First-principles data

At the GGA-PBE level, zinc-blende ZnO (under biaxial strain of +2% in the (111) plane, other dimensions fixed) shows a mean distance to the nearest neighbour of 2.021 Å, a shortest distance from O to its first shell of neighbours of 2.021 Å and a longest distance from O to its first shell of neighbours of 2.029 Å. According to GGA-PBE, trigonal Hf$_{3}$CN$_{2}$ in P$\bar{3}$m1, no. 164 (under biaxial strain of +1.6% in the (0001) plane, other dimensions fixed) has a mean distance to the nearest neighbour of 2.298 Å, a shortest distance from N to its first shell of neighbours of 2.291 Å and a longest distance from N to its first shell of neighbours of 2.363 Å. According to GGA-PBEsol, Ge3Si3C in Cm (+2% uniaxial strain along [001], other dimensions held) has a mean distance to the nearest neighbour of 2.151 Å, a shortest distance from Si to its first shell of neighbours of 1.926 Å and a longest distance from Si to its first shell of neighbours of 2.463 Å. At the GGA-PBE level, tetragonal ordered BaZr$_{0.5}$Ti$_{0.5}$O$_{3}$ in P4/mmm, no. 123 (uniaxially strained by +1.6% along [001], zero transverse strain) shows a mean distance to the nearest neighbour of 2.213 Å, a shortest distance from Ba to its first shell of neighbours of 2.911 Å and a longest distance from Ba to its first shell of neighbours of 2.949 Å. At the GGA-PBEsol level, mu-Ta$_{7}$Fe$_{6}$ (under biaxial strain of +1.6% in the (0001) plane, other dimensions fixed) shows a mean distance to the nearest neighbour of 2.561 Å, a shortest distance from Ta to its first shell of neighbours of 2.541 Å and a longest distance from Ta to its first shell of neighbours of 3.160 Å. At the GGA-PBEsol level, Pb2SiSe4 in P21/c (+1.5% biaxial strain in the (001) plane, other dimensions held) shows a mean distance to the nearest neighbour of 2.467 Å, a shortest distance from Se to its first shell of neighbours of 2.284 Å and a longest distance from Se to its first shell of neighbours of 2.297 Å. At the GGA-PBEsol level, tetragonal ordered SrHf$_{0.5}$Ti$_{0.5}$O$_{3}$ in I4/m, no. 87 (under biaxial strain of +3% in the (110) plane, other dimensions fixed) shows a mean distance to the nearest neighbour of 2.134 Å, a shortest distance from Sr to its first shell of neighbours of 2.666 Å and a longest distance from Sr to its first shell of neighbours of 3.160 Å. At the r²SCAN level, cubic ordered Ba$_{0.5}$Sr$_{0.5}$In$_{3}$ in Fm$\bar{3}$m, no. 225 (with the lattice vectors of BaSrPb$_{6}$) shows a mean distance to the nearest neighbour of 3.576 Å and a mean distance from the In site to its 12 nearest neighbours of 3.576 Å. At the GGA-PBE level, Na2ClBr in R-3m (+2% biaxial strain in the (10-10) plane, other dimensions held) shows a mean distance to the nearest neighbour of 2.922 Å, a shortest distance from Br to its first shell of neighbours of 3.000 Å and a longest distance from Br to its first shell of neighbours of 3.024 Å. At the GGA-PBEsol level, orthorhombic cesium yttrium cadmium selenide CsYCdSe$_{3}$ in Cmcm, no. 63 ([010], [001] shear strain component = +3.6%) shows a mean distance to the nearest neighbour of 2.815 Å, a shortest distance from Cd to its first shell of neighbours of 2.586 Å and a longest distance from Cd to its first shell of neighbours of 2.659 Å. According to GGA-PBEsol, rhombohedral MnCdC$_{2}$O$_{6}$ in R$\bar{3}$, no. 148 (with the lattice vectors of MnFeC$_{2}$O$_{6}$) has a mean distance to the nearest neighbour of 1.453 Å and a mean distance from the Cd site to its 6 nearest neighbours of 2.217 Å. At the GGA-PBEsol level, orthorhombic intermetallic AgCuAl$_{2}$ in Pmmm, no. 47 (with the lattice vectors of AgCuIn$_{2}$) shows a mean distance to the nearest neighbour of 2.852 Å and a mean distance from the Al site to its 11 nearest neighbours of 2.925 Å. At the PBE+D3(BJ) level, hexagonal Al$_{2}$B$_{2}$N$_{2}$AsP in P$\bar{6}$m2, no. 187 ([11$\bar{2}$0], [0001] shear strain component = +3.6%) shows a mean distance to the nearest neighbour of 1.851 Å, a shortest distance from As to its first shell of neighbours of 1.851 Å and a longest distance from As to its first shell of neighbours of 1.851 Å. According to LDA, a sheet of Pb2SSe (+2% biaxial strain in its plane) has a mean distance to the nearest neighbour of 2.697 Å, a height between the outermost atoms of 2.827 Å, a shortest distance from S to its first shell of neighbours of 2.636 Å and a longest distance from S to its first shell of neighbours of 2.990 Å. At the GGA-PBEsol level, orthorhombic zirconium tungsten silicide ZrW$_{3}$Si$_{4}$ in Pmm2, no. 25 ([001], [010] shear strain component = +1.5%) shows a mean distance to the nearest neighbour of 2.536 Å, a shortest distance from W to its first shell of neighbours of 2.473 Å and a longest distance from W to its first shell of neighbours of 2.690 Å. According to GGA-PBE, monoclinic lead zirconium titanium oxide Pb$_{3}$Zr$_{2}$TiO$_{9}$ in Cm, no. 8 (uniaxially strained by +2.25% along [001], zero transverse strain) has a mean distance to the nearest neighbour of 2.076 Å, a shortest distance from Zr to its first shell of neighbours of 2.016 Å and a longest distance from Zr to its first shell of neighbours of 2.294 Å. According to GGA-PBE, orthorhombic tridymite (silicon dioxide) in C222$_{1}$, no. 20 (uniaxially strained by +1.5% along [100], zero transverse strain) has a mean distance to the nearest neighbour of 1.621 Å, a shortest distance from Si to its first shell of neighbours of 1.615 Å and a longest distance from Si to its first shell of neighbours of 1.627 Å. According to GGA-PBEsol, rutile vanadium dioxide in P4$_{2}$/mnm, no. 136 (uniaxially strained by -1.5% along [001], zero transverse strain) has a mean distance to the nearest neighbour of 1.897 Å, a shortest distance from O to its first shell of neighbours of 1.897 Å and a longest distance from O to its first shell of neighbours of 1.911 Å. According to GGA-PBEsol, rhombohedral tin zirconium niobium oxide Sn$_{2}$ZrNbO$_{6}$ in R3m, no. 160 (with the lattice vectors of Sn$_{2}$ZrTiO$_{6}$) has a mean distance to the nearest neighbour of 2.060 Å and a mean distance from the Nb site to its 6 nearest neighbours of 2.001 Å. According to GGA-PBE, RuIrSi4 in P4/mmm (+2% biaxial strain in the (110) plane, other dimensions held) has a mean distance to the nearest neighbour of 2.503 Å, a shortest distance from Ru to its first shell of neighbours of 2.501 Å and a longest distance from Ru to its first shell of neighbours of 2.501 Å. At the GGA-PBEsol level, an atomically thin sheet of SnHfSSe$_{3}$ shows a mean distance to the nearest neighbour of 2.600 Å, a height between the outermost atoms of 3.231 Å, a lattice constant a of 3.681 Å, a lattice constant b of 6.565 Å and a mean distance from the Hf site to its 6 nearest neighbours of 2.647 Å. At the PBE+D3(BJ) level, NbTi2MoS8 in P-6m2 (+1.6% uniaxial strain along [11-20], other dimensions held) shows a mean distance to the nearest neighbour of 2.427 Å, a shortest distance from Nb to its first shell of neighbours of 2.456 Å and a longest distance from Nb to its first shell of neighbours of 2.466 Å. At the GGA-PBEsol level, a sheet of SnBiSbTe4 (+2% biaxial strain in its plane) shows a mean distance to the nearest neighbour of 3.051 Å, a height between the outermost atoms of 10.89 Å, a shortest distance from Sb to its first shell of neighbours of 2.961 Å and a longest distance from Sb to its first shell of neighbours of 3.223 Å. At the PBE+D3(BJ) level, monoclinic ordered In$_{0.75}$Ga$_{0.25}$Se in Pm, no. 6 (uniaxially strained by -3.6% along [100], zero transverse strain) shows a mean distance to the nearest neighbour of 2.568 Å, a shortest distance from Se to its first shell of neighbours of 2.459 Å and a longest distance from Se to its first shell of neighbours of 2.648 Å.